Calculated properties

According to r2SCAN with HSE06 band edges, a W interstitial in β-moly disilicide [P6222] (remark: a lower state may be missing; a charge may not be stable; a further charge may be stable; this method missed its lab check) has a highest stable charge of 2 e and a lowest stable charge of 0.00 e. According to DD-RSH-CAM, a Mg interstitial in α-stannous oxide (remark: a lower state may be missing; a further charge may be stable; a charge may not be stable; this method missed its lab check) has a highest stable charge of 2 e. At the DD-RSH-CAM level, Y on Ce's site in ceria (CeO2) [Fm-3m] (remark: this method missed its lab check) shows a highest stable charge of 3 e and a lowest stable charge of -1 e. At the DD-RSH-CAM level, a Fe substitutional on Mg in magnesium aluminum oxide spinel [Fd-3m] (remark: the carriers may be the host's own; a charge may not be stable; a further charge may be stable; this method missed its lab check) shows a highest stable charge of 4 e. At the HSE06 level, a Si substitutional on Ga in Al7GaN8 [Cm] (chemically ordered alloy) (remark: this method missed its lab check) shows a highest stable charge of 1 e and a lowest stable charge of 0.00 e. At the DD-RSH-CAM level, a Ni interstitial in 4H-carborundum (remark: a lower state may be missing; a further charge may be stable; this method missed its lab check) shows a highest stable charge of 2 e and a lowest stable charge of 0.00 e. At the DD-RSH-CAM level, Pt on C's site in C [Fd-3m] shows a highest stable charge of 2 e. At the DD-RSH-CAM level, a Cl substitutional on Se in GeAsSe [Pnna] (remark: a further charge may be stable; this method missed its lab check) shows a highest stable charge of 1 e and a lowest stable charge of -1 e. According to r2SCAN+rVV10 with HSE06 band edges, a N interstitial in 2H-tungsten(IV) selenide (remark: a lower state may be missing) has a highest stable charge of 1 e and a lowest stable charge of -1 e. According to r2SCAN with HSE06 band edges, a Mn substitutional on Zr in t-zirconium oxide (remark: this method missed its lab check) has a highest stable charge of 3 e and a lowest stable charge of -2 e. At the HSE06 level, a Mo interstitial in alpha-quartz germanium oxide [P3121] (remark: a lower state may be missing; a charge may not be stable; the carriers may be the host's own; this method missed its lab check) shows a highest stable charge of 6 e. According to DD-RSH-CAM, an O substitutional on N in Si2CN4 (silicon carbodiimide nitride) [Aea2] (8b site, CN = 1 (C), d_avg = 1.21 Å) (remark: a further charge may be stable; this method missed its lab check) has a highest stable charge of 1 e and a lowest stable charge of -1 e.